We ran LDA on tausonite (TiSrO3) ((001) biaxial strain, ε = +2%) (remark: doubtful) and found that its hole conductivity effective mass (directional harmonic mean) is 1.218 m_e.